r2SCAN gives La4CoSn (C2/m) a magnetic polarization J of 0.020 T and a degree of spin polarisation at the Fermi energy of -4 %. r²SCAN+rVV10 shifted to the HSE06 gap predicts that KPb2(CO3)2F (P63/mmc) has an optical absorption edge at 1 μm⁻¹ (direct transitions only) of 5.38 eV, a computed onset–gap separation (E_onset − E_gap) of 0.91 eV, an optical absorption edge at 10 μm⁻¹ (direct transitions only) of 5.57 eV, a coefficient of direct absorption for 589 nm light of 0.00 per μm and a theoretical maximum power conversion efficiency of a 0.5 μm thick solar cell from direct absorption of 0.0 %.